Calculated properties

According to transition-state theory on optB88-vdW//r2SCAN+rVV10 (no better than guessing on published processes), the initial uptake of methoxo(methyl)bis(methylcyclopentadienyl)hafnium after the inhibitor butylphosphonic acid (100 Pa; a full layer wherever it stays) on clean Cu(111) vs. amorphous SiO₂ with 4.1 OH/nm² (precursor partial pressure 10 Pa) (remark: r2SCAN+rVV10 missed its lab check on sticking probabilities; first steps on ideal surfaces, not a film's selectivity; one patch of a glass that a learned potential made; the limits are for a further step that takes 1 s or no time; the reference surface relaxed to a lower form; the slab has a lower form; this approach missed its lab check on selectivity; uptake on Cu(111) is rough; uptake on SiO2 is rough) has a lower limit of log10 of the uptake-rate ratio Cu(111)/SiO₂ at 150 °C of -29.7, a lower limit of log10 of the uptake-rate ratio Cu(111)/SiO₂ at 250 °C of -26.2, a lower limit of log10 of the uptake-rate ratio Cu(111)/SiO₂ at 350 °C of -23.8, an orders of magnitude by which uptake on Cu(111) is faster than on SiO₂ at 150 °C, upper limit of -22.1, an orders of magnitude by which uptake on Cu(111) is faster than on SiO₂ at 250 °C, upper limit of -17.6 and an orders of magnitude by which uptake on Cu(111) is faster than on SiO₂ at 350 °C, upper limit of -14.5.